clean Ru(0001), bis(cyclopentadienyl)dimethylhafnium adsorbed on a full inhibitor layer of aniline (bound by aniline → C6H6N* + ½ H2; 1.9 per nm²), less one molecule per cell,, supercell area of 1.57 nm²; transition-state theory on optB88-vdW//r2SCAN+rVV10 (remark: not checked against measurements; with estimated vibrations); E_a(molecular desorption, 250 °C) in the Arrhenius rate law 1.45 eV; lg(k_des/s⁻¹), molecular desorption, T = 150 °C 3.0; lg(k_des/s⁻¹), molecular desorption, T = 250 °C 6.3; lg(k_des/s⁻¹), molecular desorption, T = 350 °C 8.6
wurtzite CoO(0001) with 5.7 bridging OH per nm² (a model of cobalt's native oxide), HfCl4 adsorbed on a full inhibitor layer of 3-hexyne (bound by hexyne + H* → C6H11*; 2.8 per nm²), less one molecule per cell,, 1.40 nm² cell; transition-state theory on HSE06-D3(BJ)//r2SCAN+rVV10 (remark: not checked against measurements; with estimated vibrations); E_a(molecular desorption, 250 °C) in the Arrhenius rate law 3.31 eV; lg(k_des/s⁻¹), molecular desorption, T = 150 °C -21.5; lg(k_des/s⁻¹), molecular desorption, T = 250 °C -14.0; lg(k_des/s⁻¹), molecular desorption, T = 350 °C -8.9
clean W(110), (tert-butylimido)tris(dimethylamido)tantalum adsorbed on a full inhibitor layer of aniline (bound by aniline → C6H6N* + ½ H2; 2.7 per nm²), less one molecule per cell,, supercell area of 1.48 nm²; transition-state theory on r2SCAN+rVV10 (remark: not checked against measurements; its electronic state is in doubt; with estimated vibrations); E_a(molecular desorption, 250 °C) in the Arrhenius rate law 1.09 eV; log10(A_des / s⁻¹) for molecular desorption at 250 °C 19.8; lg(k_des/s⁻¹), molecular desorption, T = 150 °C 6.8; lg(k_des/s⁻¹), molecular desorption, T = 250 °C 9.3; lg(k_des/s⁻¹), molecular desorption, T = 350 °C 10.9
bare TiN(100), MoCl5 adsorbed on a full inhibitor layer of 1,2-ethanedithiol (bound by ethanedithiol → C2H5S2* + ½ H2; 3.4 per nm²), less one molecule per cell,, 1.78 nm² cell; transition-state theory on r2SCAN+rVV10 (remark: not checked against measurements; the reference layer relaxed to a lower form; with estimated vibrations); E_a(molecular desorption, 400 °C) in the Arrhenius rate law 3.96 eV; log10(A_des / s⁻¹) for molecular desorption at 400 °C 19.3; lg(k_des/s⁻¹), molecular desorption, T = 250 °C -18.9; lg(k_des/s⁻¹), molecular desorption, T = 400 °C -10.4; lg(k_des/s⁻¹), molecular desorption, T = 550 °C -5.0
amorphous HfO₂ surface with an OH density of 6.7 nm⁻², ZrCl4 adsorbed on a full inhibitor layer of butanethiol (bound by BuSH + OH* → C4H9S* + H2O; 3.3 per nm²), supercell area of 1.19 nm²; transition-state theory on rev-vdW-DF2//r2SCAN+rVV10 (remark: not checked against measurements; one patch of a glass that a learned potential made; with estimated vibrations); E_a(molecular desorption, 250 °C) in the Arrhenius rate law 1.29 eV; lg(k_des/s⁻¹), molecular desorption, T = 150 °C 3.7; lg(k_des/s⁻¹), molecular desorption, T = 250 °C 6.6; lg(k_des/s⁻¹), molecular desorption, T = 350 °C 8.6
rutile SnO₂(110), hydroxylated (terminal OH: 4.7 nm⁻², bridging OH: 4.7 nm⁻²), MoO2Cl2 adsorbed on a full inhibitor layer of (dimethylamino)trimethylsilane (bound by SiMe3(NMe2) + H* → SiC3H9* + C2H7N; 2.3 per nm²), less one molecule per cell,, supercell area of 1.29 nm²; transition-state theory on optB88-vdW//r2SCAN+rVV10 (remark: not checked against measurements; sensitive to the slab's thickness; with estimated vibrations); E_a(molecular desorption, 400 °C) in the Arrhenius rate law 0.82 eV; lg(k_des/s⁻¹), molecular desorption, T = 250 °C 9.5; lg(k_des/s⁻¹), molecular desorption, T = 400 °C 11.3; lg(k_des/s⁻¹), molecular desorption, T = 550 °C 12.4
clean Rh(111), MoCl5 adsorbed on a full inhibitor layer of butanethiol (bound by BuSH → C4H9S* + ½ H2; 7.0 per nm²), less one molecule per cell,, supercell area of 0.99 nm²; transition-state theory on r2SCAN+rVV10 (remark: not checked against measurements; each molecule is taken to wait as the bound ion; r2SCAN+rVV10's magnetism here may be an artefact; the adsorbed precursor is ionized, so this holds only at about one per cell; the reference layer relaxed to a lower form; with estimated vibrations); E_a(molecular desorption, 400 °C) in the Arrhenius rate law 1.26 eV; log10(A_des / s⁻¹) for molecular desorption at 400 °C 16.8; lg(k_des/s⁻¹), molecular desorption, T = 250 °C 4.7; lg(k_des/s⁻¹), molecular desorption, T = 400 °C 7.5; lg(k_des/s⁻¹), molecular desorption, T = 550 °C 9.1
bare W-terminated WC(0001), HfCl4 adsorbed on a full inhibitor layer of aniline (bound by aniline → C6H6N* + ½ H2; 3.4 per nm²), supercell area of 0.88 nm²; transition-state theory on r2SCAN+rVV10 (remark: not checked against measurements; the layer has a lower form; with estimated vibrations); E_a(molecular desorption, 250 °C) in the Arrhenius rate law 0.85 eV; log10(A_des / s⁻¹) for molecular desorption at 250 °C 17.5; lg(k_des/s⁻¹), molecular desorption, T = 150 °C 7.4; lg(k_des/s⁻¹), molecular desorption, T = 250 °C 9.4; lg(k_des/s⁻¹), molecular desorption, T = 350 °C 10.7
amorphous SiO₂ surface with an OH density of 4.1 nm⁻², HfCl4 adsorbed on a full inhibitor layer of (dimethylamino)dimethyl(3,3,3-trifluoropropyl)silane (bound by SiMe2(C2H4CF3)(NMe2) + H* → SiC5H10F3* + C2H7N; 2.1 per nm²), less one molecule per cell,, supercell area of 1.45 nm²; transition-state theory on HSE06-D3(BJ)//r2SCAN+rVV10 (remark: not checked against measurements; one patch of a glass that a learned potential made; the slab has a lower form; with estimated vibrations); E_a(molecular desorption, 250 °C) in the Arrhenius rate law 1.00 eV; lg(k_des/s⁻¹), molecular desorption, T = 150 °C 5.8; lg(k_des/s⁻¹), molecular desorption, T = 250 °C 8.1; lg(k_des/s⁻¹), molecular desorption, T = 350 °C 9.7
Mo(110)-(2×1)-O (0.5 ML, threefold hollow sites), tricarbonyl(trimethylenemethane)ruthenium adsorbed, supercell area of 1.12 nm²; transition-state theory on optB88-vdW//r2SCAN+rVV10 (remark: not checked against measurements; a lower, reacted state exists); E_a(molecular desorption, 250 °C) in the Arrhenius rate law 0.67 eV; lg(k_des/s⁻¹), molecular desorption, T = 150 °C 11.0; lg(k_des/s⁻¹), molecular desorption, T = 250 °C 12.6
amorphous Si₃N₄, surface groups: 4.3 NH₂/nm² + 4.3 NH/nm², tetrakis(dimethylamido)hafnium adsorbed on a full inhibitor layer of pinacolborane (bound by HBpin + H* → BC6H12O2* + H2; 1.7 per nm²), supercell area of 1.16 nm²; transition-state theory on r2SCAN+rVV10 (remark: not checked against measurements; one patch of a glass that a learned potential made; the slab has a lower form; with estimated vibrations); E_a(molecular desorption, 250 °C) in the Arrhenius rate law 0.74 eV; log10(A_des / s⁻¹) for molecular desorption at 250 °C 19.1; lg(k_des/s⁻¹), molecular desorption, T = 150 °C 10.2; lg(k_des/s⁻¹), molecular desorption, T = 250 °C 11.9; lg(k_des/s⁻¹), molecular desorption, T = 350 °C 13.1
amorphous Al₂O₃ surface with an OH density of 7.2 nm⁻², MoCl5 adsorbed on a full inhibitor layer of trimethoxy(phenyl)silane (bound by SiPh(OMe)3 + H* → SiC8H11O2* + CH4O; 1.8 per nm²), less one molecule per cell,, supercell area of 1.11 nm²; transition-state theory on r2SCAN+rVV10 (remark: not checked against measurements; one patch of a glass that a learned potential made; the slab has a lower form; with estimated vibrations); E_a(molecular desorption, 400 °C) in the Arrhenius rate law 1.66 eV; log10(A_des / s⁻¹) for molecular desorption at 400 °C 18.2; lg(k_des/s⁻¹), molecular desorption, T = 250 °C 2.2; lg(k_des/s⁻¹), molecular desorption, T = 400 °C 5.8; lg(k_des/s⁻¹), molecular desorption, T = 550 °C 8.0
amorphous WO₃ with an OH density of 4.1 nm⁻², as a model of native W oxide, (1-ethyl-1,4-cyclohexadiene)(ethylbenzene)ruthenium adsorbed, supercell area of 1.46 nm²; transition-state theory on r2SCAN+rVV10 (remark: not checked against measurements; an electron probably moves on adsorption; crowded by its periodic images; one patch of a glass that a learned potential made; the adsorbed molecule is an ion); E_a(molecular desorption, 250 °C) in the Arrhenius rate law 1.09 eV; log10(A_des / s⁻¹) for molecular desorption at 250 °C 17.9; lg(k_des/s⁻¹), molecular desorption, T = 150 °C 4.8; lg(k_des/s⁻¹), molecular desorption, T = 250 °C 7.4; lg(k_des/s⁻¹), molecular desorption, T = 350 °C 9.0; lg(k_des/s⁻¹), molecular desorption, T = 450 °C 10.2
clean Pt(111), H2 adsorbed on a full inhibitor layer of acetylacetone (enol) (bound by Hacac → C5H7O2* + ½ H2; 2.4 per nm²), supercell area of 1.67 nm²; transition-state theory on optB88-vdW//r2SCAN+rVV10 (remark: r2SCAN+rVV10 missed its lab check on layers' densities and losses); E_a(molecular desorption, 250 °C) in the Arrhenius rate law 0.01 eV; lg(k_des/s⁻¹), molecular desorption, T = 150 °C 11.9; lg(k_des/s⁻¹), molecular desorption, T = 250 °C 12.0; lg(k_des/s⁻¹), molecular desorption, T = 350 °C 12.0; lg(k_des/s⁻¹), molecular desorption, T = 450 °C 11.9
bare β-Mo2N(001), tetrakis(dimethylamido)hafnium adsorbed, supercell area of 1.44 nm²; transition-state theory on rev-vdW-DF2//r2SCAN+rVV10 (remark: not checked against measurements; its electronic state is in doubt; r2SCAN+rVV10's magnetism here may be an artefact; the slab has a lower form); E_a(molecular desorption, 250 °C) in the Arrhenius rate law 3.44 eV; lg(k_des/s⁻¹), molecular desorption, T = 150 °C -17.3; lg(k_des/s⁻¹), molecular desorption, T = 250 °C -9.5; lg(k_des/s⁻¹), molecular desorption, T = 350 °C -4.2; lg(k_des/s⁻¹), molecular desorption, T = 450 °C -0.4
hydroxylated hexagonal La₂O₃(0001) slab with a surface OH concentration of 10.0 nm⁻², MoF6 adsorbed, supercell area of 1.20 nm²; transition-state theory on r2SCAN+rVV10 (remark: not checked against measurements; includes a surface proton's move; the slab has a lower form; the surface has many forms, and lower ones may exist); E_a(molecular desorption, 250 °C) in the Arrhenius rate law 3.47 eV; log10(A_des / s⁻¹) for molecular desorption at 250 °C 18.8; lg(k_des/s⁻¹), molecular desorption, T = 150 °C -22.5; lg(k_des/s⁻¹), molecular desorption, T = 250 °C -14.6; lg(k_des/s⁻¹), molecular desorption, T = 350 °C -9.3; lg(k_des/s⁻¹), molecular desorption, T = 450 °C -5.4
H-capped silicon (100)-(2×1) surface, one H on each atom of the dimers, bis(acetylacetonato)dioxomolybdenum adsorbed, supercell area of 2.36 nm²; transition-state theory on ωB97M-V//r2SCAN+rVV10 (remark: not checked against measurements); E_a(molecular desorption, 250 °C) in the Arrhenius rate law 0.83 eV; lg(k_des/s⁻¹), molecular desorption, T = 150 °C 7.9; lg(k_des/s⁻¹), molecular desorption, T = 250 °C 9.8; lg(k_des/s⁻¹), molecular desorption, T = 350 °C 11.1; lg(k_des/s⁻¹), molecular desorption, T = 450 °C 11.9
clean Cu(111), MoO2Cl2 adsorbed on a full inhibitor layer of acetic acid (bound by AcOH → C2H3O2* + ½ H2; 6.7 per nm²), less one molecule per cell,, supercell area of 1.48 nm²; transition-state theory on rev-vdW-DF2//r2SCAN+rVV10 (remark: not checked against measurements; a small barrier may precede the bound state; the inhibitors move aside, over an unknown barrier; with estimated vibrations); E_a(molecular desorption, 400 °C) in the Arrhenius rate law 0.86 eV; lg(k_des/s⁻¹), molecular desorption, T = 250 °C 9.1; lg(k_des/s⁻¹), molecular desorption, T = 400 °C 11.0; lg(k_des/s⁻¹), molecular desorption, T = 550 °C 12.1
bare C54-TiSi₂(001) slab, dimethylbis(methylcyclopentadienyl)hafnium adsorbed, supercell area of 1.57 nm²; transition-state theory on rev-vdW-DF2//r2SCAN+rVV10 (remark: not checked against measurements; includes a rearrangement of the surface; the slab has a lower form); E_a(molecular desorption, 250 °C) in the Arrhenius rate law 1.44 eV; lg(k_des/s⁻¹), molecular desorption, T = 150 °C 1.1; lg(k_des/s⁻¹), molecular desorption, T = 250 °C 4.4; lg(k_des/s⁻¹), molecular desorption, T = 350 °C 6.6; lg(k_des/s⁻¹), molecular desorption, T = 450 °C 8.2
a-MoO₃ with 4.1 OH/nm² (Mo native oxide model), bis(ethylcyclopentadienyl)ruthenium adsorbed on a full inhibitor layer of pyridine (bound by pyridine → C5H4N* + H*; 2.0 per nm²), supercell area of 1.46 nm²; transition-state theory on r2SCAN+rVV10 (remark: not checked against measurements; a structure isn't fully relaxed; one patch of a glass that a learned potential made; with estimated vibrations); E_a(molecular desorption, 250 °C) in the Arrhenius rate law 0.87 eV; log10(A_des / s⁻¹) for molecular desorption at 250 °C 18.2; lg(k_des/s⁻¹), molecular desorption, T = 150 °C 7.9; lg(k_des/s⁻¹), molecular desorption, T = 250 °C 9.9; lg(k_des/s⁻¹), molecular desorption, T = 350 °C 11.2
amorphous InGaZnO₄ surface with an OH density of 6.9 nm⁻², bis(ethylcyclopentadienyl)ruthenium adsorbed on a full inhibitor layer of aniline (bound by aniline + OH* → C6H6N* + H2O; 4.3 per nm²), less one molecule per cell,, supercell area of 1.16 nm²; transition-state theory on optB88-vdW//r2SCAN+rVV10 (remark: not checked against measurements; crowded by its periodic images; one patch of a glass that a learned potential made; the slab has a lower form; with estimated vibrations); E_a(molecular desorption, 250 °C) in the Arrhenius rate law 1.10 eV; lg(k_des/s⁻¹), molecular desorption, T = 150 °C 5.1; lg(k_des/s⁻¹), molecular desorption, T = 250 °C 7.6; lg(k_des/s⁻¹), molecular desorption, T = 350 °C 9.3
distorted cubic TaN(100), bare, tetrakis(dimethylamido)hafnium adsorbed on a full inhibitor layer of aniline (bound by aniline → C6H6N* + ½ H2; 3.9 per nm²), less one molecule per cell,, supercell area of 1.54 nm²; transition-state theory on r2SCAN+rVV10 (remark: not checked against measurements; its electronic state is in doubt; the ideal slab's distortion is peculiar to this cell; with estimated vibrations); E_a(molecular desorption, 250 °C) in the Arrhenius rate law 1.08 eV; log10(A_des / s⁻¹) for molecular desorption at 250 °C 19.1; lg(k_des/s⁻¹), molecular desorption, T = 150 °C 6.2; lg(k_des/s⁻¹), molecular desorption, T = 250 °C 8.7; lg(k_des/s⁻¹), molecular desorption, T = 350 °C 10.3
clean p(2×2)-reconstructed Ge(100) surface with asymmetric dimers, Si2H6 adsorbed, supercell area of 1.28 nm²; transition-state theory on rev-vdW-DF2//r2SCAN+rVV10 (remark: this method missed its lab check on desorption); E_a(molecular desorption, 250 °C) in the Arrhenius rate law 0.38 eV; lg(k_des/s⁻¹), molecular desorption, T = 150 °C 11.0; lg(k_des/s⁻¹), molecular desorption, T = 250 °C 11.9; lg(k_des/s⁻¹), molecular desorption, T = 350 °C 12.5; lg(k_des/s⁻¹), molecular desorption, T = 450 °C 12.9